Calculated properties

| Crystal | Symmetry | System | Method | Result |
|---|---|---|---|---|
| zinc-blende AlP | - | -1.6% biaxial strain in the (001) plane | GFN1-xTB (tight binding) | strain energy Es 3.648 meV/atom; mean in-plane stress (negative in compression) -1.739 GPa |
| γ-GeTe | Pnma | -1% biaxial strain in the (001) plane | rev-vdW-DF2 | strain energy Es 1.969 meV/atom; mean in-plane stress (negative in compression) -1.140 GPa |
| ordered Si0.5Ge0.5 | Pmma | +1.8% shear strain between [010] and [100] | DFT-PBE | strain energy Es 0.926 meV/atom; tangential stress 0.750 GPa |
| ordered Sn0.6Ge0.2Si0.2 | R3m | -1% biaxial strain in the (0001) plane | GFN1-xTB (tight binding) | strain energy Es 1.784 meV/atom; mean in-plane stress (negative in compression) -0.796 GPa |